Formula & Functional & Result \\
\hline
Ta(CH3)2Cl2 on Al-terminated Al3Ta(110) & rev-vdW-DF2 & d_min(Ta_ads-Ta_surf) 2.68 Å; shortest adsorbate-to-substrate Ta–Al bond distance 2.75 Å; shortest adsorbate-to-substrate C–Al bond distance 2.24 Å; shortest adsorbate-to-substrate Cl–Al bond distance 2.41 Å; maximum Ta-C bond length within the adsorbate 2.33 Å; r(Ta–Cl) within the adsorbate 2.52 Å \\
TaF4 adsorbed on Si-terminated TaSi2(10-12) & rev-vdW-DF2 & d_min(Ta_ads-Ta_surf) 2.76 Å; shortest adsorbate-to-substrate Ta–Si bond distance 2.89 Å; shortest adsorbate-to-substrate F–Si bond distance 1.75 Å; maximum Ta-F bond length within the adsorbate 2.26 Å \\